DFT results

a-GeO₂, one Ar atom, at one cell's bottleneck, in a ring of 7 Ge and 7 O atoms, centred 1.51 Å from the nearest atom of the undisturbed glass, closest contact Ar to O 2.69 Å, at the transition state / r²SCAN+rVV10 (remark: a learned potential made the glass) / harmonic wavenumber of the guest with the glass held still (highest mode) 230 cm-1 / harmonic wavenumber of the guest with the glass held still (2nd highest mode) 140 cm-1